r²SCAN gives Sr3Cu2Sn7 (space group Cmmm, No. 65) a net moment of 0.00 μB per atom.